* MgAlGe (Pnma, orthorhombic): r²SCAN cell volume per atom 18.3 Å3/atom